First-principles data

Formula, Case, Method, "Nearest-neighbour Cd–S distance, charge state +1 [Å]", "off-center distance of the Cd dopant, charge state +1 [Å]", "Nearest-neighbour Cd–S distance, charge state -1 [Å]", "off-center distance of the Cd dopant, charge state -1 [Å]"
stibnite (antimony sulfide), "Cd at the Sb position, at the 4c position, 6 × S at ⟨d⟩ = 2.84 Å", DD-RSH-CAM, 2.57, 0.87, 2.56, 0.50